Q: What does PET-OMat-S (machine-learned potential) give for ordered Si0.5Sn0.5 (F-43m)?
A: The formation energy is 0.15 eV/atom.

Task: estimate the PET-OMAD-S (machine-learned potential) result for In3AlSb2As2 (C2).
Answer: formation energy -0.16 eV/atom

Task: estimate the r2SCAN result for AlB4N4P (Cm) (remark: doubtful: it includes the strain energy of another functional's geometry).
Answer: formation energy -0.78 eV/atom

Q: What does PBEsol give for ordered Mo0.5W0.5S2 (P-6m2) (remark: doubtful: it includes the strain energy of another functional's geometry)?
A: The formation energy is -1.02 eV/atom.

Q: What does PBEsol give for Ti2NbVSi8 (C222)?
A: The formation energy is -0.65 eV/atom.

Q: What does LDA give for B19 WIr?
A: The formation energy is -0.33 eV/atom.

Q: What does SevenNet-l3i5 (machine-learned potential) give for ordered Hf0.25Zr0.75S2 (P1)?
A: The formation energy is -1.46 eV/atom.

Task: estimate the revTPSS result for Y4AsPSe3 (P-6m2) (remark: doubtful: it includes the strain energy of another functional's geometry).
Answer: formation energy -1.49 eV/atom